compound  case  functional  ⁶⁹Ga quadrupole coupling constant [MHz]  ∫(ρ↑ − ρ↓) dV over the atom's Voronoi cell [electrons]
GaN  ruthenium at the gallium position, charge 0, spin 1/2, about Cs symmetry, nucleus: Ga with 4 N at 1.94 to 1.95 Å, 3.24 Å from the atom with the most spin, mean of 2 alike  DD-PBE0 on HSE06 geometries  -2.71  0.010